1. dimer-reconstructed Si(100)-(2×1) surface with each dimer atom capped by one F, etch step (*Ge)(*Si)SiF2 + HF(g) → (*Si)SiF3 + *GeH (HF breaking the Si-Ge back bond; once the site has reacted with 1 F2; Ge in place of one of the site's Si neighbours), 1.18 nm² surface cell: transition-state theory on ωB97M-V//r²SCAN+rVV10 (remark: r2SCAN+rVV10 missed its lab check on barriers) log10 of the pseudo-first-order rate constant in s⁻¹ per free site, from the gas at 1 Torr and 25 °C -16.7, log10 of the pseudo-first-order rate constant in s⁻¹ per free site, from the gas at 1 Torr and 250 °C -8.4, log10 of the pseudo-first-order rate constant in s⁻¹ per free site, from the gas at 1 Torr and 600 °C -3.9, log10 of the surface reaction rate constant in s⁻¹ at 25 °C, from the adsorbed state -12.3, log10 of the surface reaction rate constant in s⁻¹ at 250 °C, from the adsorbed state -1.9, log10 of the surface reaction rate constant in s⁻¹ at 600 °C, from the adsorbed state 3.7
2. single-silanol-terminated (101) surface of α-cristobalite SiO2 with a hydroxyl density of 4.9 nm⁻², etch step (*O)3SnF + HCl(g) → (*O)2SnClF···*OH (HCl adding across the Sn-O back bond; Sn in place of the reacting Si atom), 1.63 nm² surface cell: transition-state theory on RPBE//r²SCAN+rVV10 (remark: r2SCAN+rVV10 missed its lab check on barriers) common logarithm of the rate in s⁻¹ per empty site for crossing the barrier from the gas at 1 Torr and 25 °C -0.9, common logarithm of the rate in s⁻¹ per empty site for crossing the barrier from the gas at 1 Torr and 250 °C 0.5, common logarithm of the rate in s⁻¹ per empty site for crossing the barrier from the gas at 1 Torr and 600 °C 1.4, log10 k (k in s⁻¹, reaction from the adsorbed state, 25 °C) 7.3
3. Si0.5Ge0.5(100)-(2×1), with one F on each dimer atom, etch step (*Ge)(*Si)SiF2 + HF(g) → (*Si)SiF3 + *GeH (HF breaking the Si-Ge back bond; once the site has reacted with 1 F2), at a site where one Si atom starts bonded to F at 1.59, F at 1.59, Si at 2.34, Ge at 2.38 Å, 1.22 nm² cell: transition-state theory on rev-vdW-DF2//r²SCAN+rVV10 (remark: r2SCAN+rVV10 missed its lab check on barriers; one random arrangement of the alloy) log10 of the pseudo-first-order rate constant in s⁻¹ per free site, from the gas at 1 Torr and 25 °C -12.8, log10 of the pseudo-first-order rate constant in s⁻¹ per free site, from the gas at 1 Torr and 250 °C -6.4, log10 of the pseudo-first-order rate constant in s⁻¹ per free site, from the gas at 1 Torr and 600 °C -2.8, log10 of the surface reaction rate constant in s⁻¹ at 25 °C, from the adsorbed state -9.8, log10 of the surface reaction rate constant in s⁻¹ at 250 °C, from the adsorbed state -0.5, log10 of the surface reaction rate constant in s⁻¹ at 600 °C, from the adsorbed state 4.5